First-principles data

the reaction SiHI2* → SiHI* + I* on Si-terminated NiSi2(111) was studied in r2SCAN+rVV10//rev-vdW-DF2 (remark: the same calculation in rev-vdW-DF2 missed its lab check), where its activation barrier from the adsorbed reactant equals 0.67 eV. Ru(OH)* → RuO* + H* on Ru(10-11) was studied in r2SCAN+rVV10//rev-vdW-DF2 (remark: the same calculation in rev-vdW-DF2 missed its lab check; a much lower path may exist), where its activation barrier from the adsorbed reactant equals 1.31 eV.